Calculated properties

rSCAN predicts that SrGa2H2 in #164 has a density of states within about 0.4 eV of the Fermi energy of 0.045 states/eV per atom.
PW91 predicts that hexagonal Pd2Ge has a density of states within about 0.4 eV of the Fermi energy of 0.229 states/eV per atom.